DFT results

amorphous (SiO2)0.83(Al2O3)0.135(B2O3)0.035
functional: r2SCAN+rVV10
remark: a learned potential made the glass
mass per unit volume: 2.31 g cm⁻³

amorphous (Ta2O5)0.695(SiO2)0.305
functional: r2SCAN+rVV10
remark: a learned potential made the glass
mass per unit volume: 6.48 g cm⁻³